Computed values

TiZnY₂O₆ [P2₁/c] / DFT-r2SCAN / mean net atomic charge of Y from Bader analysis 2.24 e / mean net atomic charge of Zn from Bader analysis 1.36 e / mean net atomic charge of Ti from Bader analysis 2.31 e / mean net atomic charge of O from Bader analysis -1.36 e
Zn₃Sc₂La [P4/mmm] / DFT-r2SCAN / optical reflectivity R at 450 nm 57 % / optical reflectivity R at 550 nm 53 % / optical reflectivity R at 633 nm 52 % / optical reflectivity R at 650 nm 52 %
Bi₂La₂TeSe [P4mm] / r²SCAN+rVV10 / Se 4p partial density of states at the Fermi level per eV per Se atom 0.015
La4Y3ScTe8 [R-3m] / r²SCAN+rVV10 / bulk modulus B 64 GPa
Hf₃Y₄O₁₂ [P-1] / DFT-r2SCAN / energy spacing of the two uppermost valence bands 0.00 eV
Zn₇Cu [Fm-3m] / DFT-r2SCAN / main component Vzz of the EFG tensor at Cu 0.00 ×10²¹ V/m²
PdZrHf₄ [P4/mmm] / DFT-r2SCAN / electron count per formula unit in the interstitial region 0.32
C₁₃H₁₆N₂O₄ [P-1] / r²SCAN+rVV10 / 2p orbital population per N atom (occupied states) 3.1 / VBM-referenced center of mass of the occupied N 2p partial DOS -5.71 eV
Y2ScSbO7 [Imma] / DFT-r2SCAN / ΔEf -3.22 eV/atom
AlNi₆Zr [P4/mmm] / DFT-r2SCAN / optical reflectivity R at 450 nm 57 % / optical reflectivity R at 550 nm 63 % / optical reflectivity R at 633 nm 66 % / optical reflectivity R at 650 nm 67 %
MgBaRb₂Cl₆ [P2₁/c] / r²SCAN+rVV10 / energy spacing of the two uppermost valence bands 0.00 eV
Sr₈SbP₄ [C2/m] / r²SCAN+rVV10 / N(EF) with SOC 0.12 per eV per atom
Sn₃VNb₁₂ [Pmmm] / DFT-r2SCAN / modulus of rigidity 64.5 GPa / modulus of elasticity in tension 172 GPa / lateral contraction ratio ν 0.33 / volumetric mass density 8.64 g/cm³ / K 171 GPa / A^U 0.30
Co₂Cs₃Br₈ [R-3m] / r²SCAN+U+rVV10 / m(Co) 2.49 μB
Al₃V₁₂Ge [Pmmm] / DFT-r2SCAN / ρλ product along the least favorable axis 24.8 ×10⁻¹⁶ Ω m²
Cs₃Pb₂C₃O₉I [C2/m] / DFT-HSE06 / computed band-gap energy 4.38 eV
C14H18N4O2 [P-1] / r²SCAN+rVV10 / conduction-band effective mass 21.00 m₀
ZnIr₂Ba [R-3m] / DFT-r2SCAN / ΔEf -0.32 eV/atom
Zn₂La₆N [P2₁/c] / DFT-r2SCAN / N(EF) 0.77 per eV per atom
Ba3V2Se3S4 [P63] / r²SCAN+rVV10 / energy above hull (E_hull) 0.0 meV per atom / energy of cohesion 4.84 eV/atom / volumetric mass density 4.48 g/cm³
AgGe₂TeSe₂ [Cmc2₁] / r²SCAN+rVV10 / 4d orbital population per Ag atom (occupied states) 9.9 / silver 4d band centre (filled states only, Fermi level at zero) -3.73 eV / 4s orbital population per Ge atom (occupied states) 1.7 / germanium 4s band centre (filled states only, Fermi level at zero) -7.29 eV / 4p orbital population per Ge atom (occupied states) 2.2 / 5s orbital population per Te atom (occupied states) 1.8
Mg₉SrBa₂ [R-3m] / DFT-r2SCAN / 5p orbital population per Ba atom (occupied states) 6.0 / barium 5p band centre (filled states only, Fermi level at zero) -14.06 eV
PtCo [Pmma] / DFT-r2SCAN / mean net atomic charge of Co from Bader analysis 0.58 e / mean net atomic charge of Pt from Bader analysis -0.58 e
ScRuRhSb [F-43m] / DFT-r2SCAN / CIE 1976 lightness 75 / color coordinate a* 0.00 / CIELAB yellow-blue coordinate b* 1 / CIELAB chroma C* 1